Calculated properties

| crystal | space group | system | method | remark | result |
|---|---|---|---|---|---|
| vacuum-separated HfO2 (112) slab containing 8 cation planes and constructed from the tetragonal structure (space group P42/nmc) | - | Miller indices refer to a 3.6 × 3.6 × 5.2 Å cell, 1 O per 36 Å² cell on each surface replaced by 2 F each | r2SCAN on r2SCAN+rVV10 geometries | not checked against measurements; the bare film is only metastable; it may have no barrier to the lower form; only metastable | E_sub per substitution of 2 F for one O on the pristine slab, using HF and producing H2O (negative when energetically favoured) -3.519 eV |
| a-SiO2 surface with an areal OH density of 4.1 × 10¹⁴ cm⁻² | - | reaction O-H* + O-Sn(OMe)3* → (O)2Sn(OMe)2* + MeOH (later ligand exchange; following O-H* + Sn(OMe)4 → O-Sn(OMe)3* + MeOH; the grafted Sn is bonded to one O and one OH of the surface), lateral cell size 1.45 nm² | transition-state theory on r2SCAN+rVV10 | this method missed its lab check on barriers; one patch of a glass that a learned potential made; the products lie above the transition state | log₁₀ k at 100 °C (barrier crossing, k in s⁻¹) 6.9; log₁₀ k at 200 °C (barrier crossing, k in s⁻¹) 8.1; log₁₀ k at 300 °C (barrier crossing, k in s⁻¹) 8.9; log₁₀ k at 400 °C (barrier crossing, k in s⁻¹) 9.5 |
| thermal ALD RhSi film deposited on the Si-terminated (011) face of MnP-type RhSi (indexed with b < a < c) by dosing Rh(acac)3 before SiH3CH3 in each cycle | - | doses: 10 Pa for 2 s then 100 Pa for 10 s, with 5 s purges, acac: acetylacetonate | a mean-field microkinetic model on r2SCAN+rVV10//rev-vdW-DF2 (worse than guessing on published processes) | this model missed its lab check; growth from the precursor alone may be false; the model has no sink for the precursor's carbon, so any that stays limits growth; no growth of RhSi, with solid C favoured; that may be false, as this functional puts deposition too far uphill | net GPC (Si, 100 °C) 0.0055 atoms/nm² |
| RuAl | Pm-3m | Hf on Al's site, rich limits set by the pure elements or spontaneous vacancies, ignoring other compounds | optB86b-vdW on r2SCAN geometries | not checked against measurements | heat of solution of bulk hafnium at the Ru-rich limit -1.58 eV; heat of solution of bulk hafnium at the Al-rich limit -0.32 eV |
| amorphous In-Ga-Zn-O (In:Ga:Zn = 5:1:3) | - | O atom (of a hydroxyl; neighbours Ga at 1.87 Å (which has 4 O), In at 2.18 Å (5 O); H at 0.990 Å; 0.99 Å from the defect) at interstitial H (charge +1; as a hydroxyl; nearest metals In at 2.5 Å, Ga at 2.5 Å, Zn at 2.9 Å, In at 2.9 Å and In at 3.1 Å), 1 eV broadening applied, energy calibrant: measured ZnO peak | r2SCAN with half a core hole | not checked against measurements; a learned potential made the glass; includes a lasting rearrangement of the glass | absolute height of the 1st of 3 peaks in the oxygen K-edge absorption spectrum 1.09 Mb; X-ray absorption cross-section σ at the 2nd of 3 O K-edge peaks 1.17 Mb; oxygen K-edge X-ray absorption cross section at peak 3 of 3 0.90 Mb |
| amorphous gallium zinc oxide with an atomic Ga:Zn ratio of 2:1 | - | Ga atom (with a share of the trapped electrons; neighbours O at 1.87, 1.89 and 1.90 Å; nearest metal Ga at 2.63 Å; 1.45 Å from the defect) at an O vacancy (charge 0; the missing O was bonded to 3 Ga; nearest metals Ga at 1.4 Å, Ga at 1.6 Å, Ga at 2.0 Å, Zn at 3.4 Å and Ga at 3.5 Å) | HSE06 ΔSCF on r2SCAN geometries | not checked against measurements; a learned potential made the glass | Ga 2p BE shift vs. mean Ga BE of the defect-free film -0.51 eV |
| rutile GeO2 | P42/mnm | Mn on Ge's site, charge 0, spin 3/2, about D2h symmetry, nucleus: Ge with 6 O at 1.87 to 1.91 Å, 3.43 Å from the atom with the most spin, mean of 4 alike | PBEsol on HSE06 geometries | - | ⁷³Ge quadrupolar coupling constant 16.0 MHz; Voronoi spin population of the atom 0.002 electrons |
| amorphous In-Ga-Zn oxide (In:Ga:Zn = 10:1:1) | - | O atom (neighbours In at 2.15 Å (which has 5 O), In at 2.23 Å (5 O), In at 2.29 Å (6 O), In at 2.33 Å (5 O)), defect-free, quenched sample 6 | HSE06 ΔSCF on r2SCAN geometries | not checked against measurements; a learned potential made the glass | O 1s BE shift vs. mean O BE of the defect-free film 0.13 eV |
| amorphous In-Ga-Zn oxide (In:Ga:Zn = 4:1:1) | - | In atom (bonded to 6 O; 3.07 Å from the defect) at interstitial H (charge -1; as H on metal; nearest metals Ga at 1.6 Å, In at 2.0 Å, In at 3.1 Å, In at 3.3 Å and In at 3.4 Å) | LAK on r2SCAN geometries | such values missed their lab check, which had only other elements; a learned potential made the glass; usually not the lowest form at this charge; includes a lasting rearrangement of the glass | ¹¹⁵In nuclear quadrupole coupling constant (C_Q) 157 MHz |
| amorphous indium gallium oxide with an atomic In:Ga ratio of 2:1 | - | In atom (neighbours O at 2.11, 2.16, 2.32, 2.33 and 2.38 Å; H at 1.85 Å; nearest metal In at 3.28 Å; 1.85 Å from the defect) at interstitial H (charge -1; as H on metal; nearest metals In at 1.8 Å, In at 2.0 Å, In at 2.1 Å, Ga at 3.2 Å and In at 3.5 Å) | r2SCAN | not checked against measurements; a learned potential made the glass; usually not the lowest form at this charge; without the cell's charged background, about 0.2 eV higher per unit of positive charge; with the core hole its sign may differ | initial-state In 1s core-level shift (CLS) from the mean In binding energy in the defect-free film 0.35 eV; initial-state In 1s core-level binding energy shift relative to the same atom in the defect-free structure 0.43 eV |
| a 4-atom Rh cluster on Si(111), with one CH3 on each top Si atom | - | lowest flat-lying form | r2SCAN+rVV10 | may include a change of the surface itself; an atom lies within the surface; the lowest form lies wholly beneath the top layer; the flat form isn't level | closest Rh···Rh contact within the cluster 2.79 Å; shortest bond length to surface Si 2.36 Å; cluster–support adhesion energy, E_adh (gas-phase cluster fixed in the adsorbed geometry as reference, positive for binding) 16.76 eV |
| inward diffusion of N at the Si-terminated (021) facet of C49-TiSi2 | - | axes a < c < b, 1.2 N atoms/nm², from its most stable site on the surface to that up to 2.37 Å deep | RPBE + harmonic transition-state theory on rescaled rev-vdW-DF2 geometries and vibrations | not checked against measurements; the real surface would probably be partly covered by its own adatoms | log₁₀[k(200 °C)/s⁻¹] -13.9; log₁₀[k(300 °C)/s⁻¹] -9.2; log₁₀[k(400 °C)/s⁻¹] -5.9 |
| zircon (ZrSiO4) | - | lanthanum–vacancy complex (La_Zr–V_O), charge -2, spin 1/2, about Cs symmetry, nucleus: O with 1 Si at 1.60 Å, 1 Zr at 2.15 Å and 1 La at 2.39 Å, 2.15 Å from the atom with the most spin | HSE06 | - | p-projected spin magnetization within the atom's PAW sphere -0.002 electrons |
| 4H-carborundum | - | complex of a vanadium substitutional on silicon and a carbon-site vacancy, 4H polytype, charge -2, spin 1/2, on the hexagonal site of C and the quasi-cubic site of Si, about Cs symmetry, nucleus: V with 3 C at 2.12 to 2.26 Å and 3 Si at 2.49 to 2.59 Å, part of the defect and with the most spin | HSE06 | transition-metal guests' couplings missed their lab check; the orbital term is left out, and may be large | smallest-magnitude principal value of the ⁵¹V hyperfine tensor -18.1 MHz; intermediate-magnitude principal value of the ⁵¹V hyperfine tensor -31.5 MHz; strongest principal component of the vanadium-51 hyperfine coupling -236 MHz; core-electron contribution to the ⁵¹V Fermi contact coupling -291 MHz |
| an O vacancy near the interface of orthorhombic Hf0.5Zr0.5O2(100) on amorphous Al2O3 | - | 0.1 Å into the orthorhombic Hf0.5Zr0.5O2 from interface 2, at a site bonded to 1 Al + 1 Hf + 1 Zr | HSE06 | one site in one model; a metastable level; this method missed its lab check; includes rebonding | vertical charge transition level (+1 → 0, at the charge-+1 geometry) above the valence band edge of orthorhombic Hf0.5Zr0.5O2 5.52 eV; relaxation energy after the vertical transition from charge +1 to 0 1.56 eV; vertical charge transition level (0 → +1, at the charge-0 geometry) above the valence band edge of orthorhombic Hf0.5Zr0.5O2 2.30 eV; relaxation energy after the vertical transition from charge 0 to +1 1.66 eV; configuration coordinate displacement ΔQ for the +1/0 transition 7.9 amu^½ Å |
| free-standing (001) slab of polar orthorhombic (Pca21) HfO2 with 6 cation layers | - | polar direction c, 1×2 lateral cell, positive face capped with 2 OH⁻ and negative face with 2 H⁺, 1 Be atoms on the Hf sublattice and 1 vacant O site per 52 Å² cell, dopants confined to the outermost cation layer of the negative-polarity face | r2SCAN on r2SCAN+rVV10 geometries | the same calculation in r2SCAN+rVV10 missed its lab check; includes a lasting rearrangement of the host; includes a rearrangement of a face with the dopants in the middle | E_seg(Be) vs. slab center, negative means segregation is favored -1.268 eV per Be |